Calculated properties

At the r2SCAN level, CePr5N6 (space group #12) shows an energy of formation of -1.55 eV/atom.